{"formula": "Ca2RhAg3", "sg": "R-3m", "xc": "r²SCAN", "principal component of the electric field gradient at the silver site [×10²¹ V/m²]": -12.4, "(Vxx − Vyy)/Vzz at the Ag site": 0.20}
{"formula": "CaMg2Si2Sr", "sg": "P-3m1, No. 164", "xc": "r²SCAN", "abs(CQ) for Ca [MHz]": 0.112, "highest Ca NQR frequency [MHz]": 0.024, "principal component of the electric field gradient at the magnesium site [×10²¹ V/m²]": 2.62, "(Vxx − Vyy)/Vzz at the Mg site": 0.00, "abs(CQ) for Mg [MHz]": 12.6, "highest Mg NQR frequency [MHz]": 3.79}